HSE06 predicts that LaCuGe<sub>2</sub> in Cmcm (after r2SCAN structural relaxation, unit cell with c < a < b) has an a-axis ρ₀λ figure of merit in the constant-mean-free-path approximation of 20.7 ×10⁻¹⁶ Ω m², a ρ₀λ product along b (constant mean free path approximation) of 42.6 ×10⁻¹⁶ Ω m², a resistivity–mean free path product for transport along c, constant-λ approximation of 23.0 ×10⁻¹⁶ Ω m² and a ρλ (constant λ, from direction-averaged σ) of 26.0 ×10⁻¹⁶ Ω m².

LAK gives MgAuGa in P-62m (structure optimized with r2SCAN) an a-axis ρ₀λ figure of merit in the constant-mean-free-path approximation of 15.5 ×10⁻¹⁶ Ω m², a resistivity–mean free path product for transport along c, constant-λ approximation of 11.9 ×10⁻¹⁶ Ω m² and a ρλ (constant λ, from direction-averaged σ) of 14.1 ×10⁻¹⁶ Ω m².